diamond cubic Si (space group Fd-3m), C on Si's site next to S on Si's site, charge +1, spin 1/2, about C3v symmetry, nucleus: Si with 4 Si at 2.34 to 2.41 Å, 3.75 Å from the atom with the most spin, mean of 6 alike by DD-PBE0 on HSE06 geometries (remark: sensitive to the k-mesh) -> net spin on the atom (in its Voronoi cell) 0.012 electrons